Calculated properties

Y substituting for Hf in HfSiO4 in I4_1/amd (M_tot = 1 μ_B at q = 0, M_tot = 0 μ_B at q = -1) was studied in HSE06 (remark: depends on the cell's size; such energies were too low in their lab check), where its vertical emission energy for radiative capture of an electron by the defect in charge state 0 equals 5.25 eV and its vertical photoionisation energy for hole release from charge state 0 equals 1.99 eV.
An In atom (neighbours O at 2.12, 2.18, 2.21, 2.23, 2.24 and 2.31 Å; nearest metal Ga at 3.11 Å) in amorphous In-Ga-Zn oxide (In:Ga:Zn = 2:1:2) (defect-free, quenched sample 6) was studied in r²SCAN (remark: not checked against measurements; a learned potential made the glass), where its initial-state indium 1s core-electron binding energy minus its mean value in the film without defects equals 0.15 eV.
A Ga atom (bonded to 4 O; 3.60 Å from the defect) at interstitial H (charge +1; as a hydroxyl; nearest metals Ga at 2.4 Å, Zn at 2.4 Å, Ga at 3.0 Å, Zn at 3.1 Å and Zn at 3.5 Å) in non-crystalline Ga-Zn oxide of metal composition Ga:Zn = 1:1 was studied in LAK on r2SCAN geometries (remark: such values missed their lab check; a learned potential made the glass), where its quadrupole interaction constant C_Q of the ⁷¹Ga nucleus equals -13.1 MHz.
Within harmonic transition-state theory on rev-vdW-DF2, the reaction Ti(CH3)2Cp2* → Ti(CH2)(CH3)Cp2* + H* on Si/Ti-terminated Ti5Si3(0001) (remark: this method missed its lab check on barriers; a bond is so stretched that an adsorbate may be little more than its pieces; the program warned about an electronic state; an adsorbate's ring lies on the surface, and has nearly left its metal; only an estimate, as no saddle converged) is found to have a common logarithm of the rate constant of the back reaction in s⁻¹ per site, at 300 °C and unit coverages of -8.8.